Calculated properties

With r2SCAN+rVV10, we obtain for a polar o-phase (Pca21) Hf0.5Zr0.5O2 (011) film with 8 layers of metal ions and vacuum on both sides (c-axis polarization, alternating hafnium and zirconium planes, NH3 uptake of 1 per 37 Å² per side) (remark: not checked against measurements; includes the effect of the field from its faces' net charge; the bare film is only metastable; it may have no barrier to the lower form; only metastable) an energy of adsorption on the initially bare film, per NH3 (negative when energetically favoured) of -1.416 eV. With r2SCAN+rVV10 on rescaled rev-vdW-DF2 geometries, we obtain for diffusion of subsurface P toward the Al-terminated Al3Ta(110) surface (1.4 P nm⁻², emergence from the most stable subsurface site (2.15–5 Å deep) to the most stable surface site) (remark: not checked against measurements; metastable, as a structure with a displaced host atom lies over 1 eV lower; the saddle leads to a state with a displaced host atom; not the effective barrier, as the route passes a lower minimum that would trap the atom) an energy of the saddle point relative to the starting site, without zero-point energy of 0.42 eV. With r2SCAN ΔSCF on r2SCAN+rVV10 geometries, we obtain for an O atom (in ClMoO2; bonded to Mo; one of 2 alike) of the adsorbed product of the step C-H* + MoO2Cl2 → C-MoO2Cl* + HCl on fully hydrogen-passivated diamond(111) surface, one H on every top C (adsorption density 1.14 nm⁻²) (remark: its lab check passed, but had no case like this; the product may have lower forms; less sure, as electrons probably drifted into a level that the hole pulls down) an E_B(O 1s) (adsorbate-free surface E_vac = 0, calibrated to one experimental line) of 534.96 eV. With r2SCAN with a full core hole, we obtain for an O atom (neighbours Ga at 1.81 Å (which has 4 O), Zn at 1.92 Å (4 O), Ga at 1.95 Å (5 O)) in amorphous Ga-Zn-O with Ga:Zn = 1:1 (defect-free, melt-quenched sample 4, broadened by 1 eV, energy scale aligned to the experimental peak of ZnO) (remark: such values missed their lab check; a learned potential made the glass) an O K-edge absorption threshold (taken at a cross-section of 0.25 Mb) of 532.59 eV, a center of mass of the O K-edge XAS spectrum between 528 and 548 eV of 539.03 eV, a X-ray absorption peak energy E_p (O K edge, 1st of 5 peaks) of 535.1 eV, an energy of the 2nd of 5 peaks in the O K-edge XANES of 536.8 eV, an O K-edge XANES peak position (peak 3 of 5) of 539.2 eV and an energy position of peak 4 of 5 in the O K-edge X-ray absorption near-edge structure of 544.8 eV.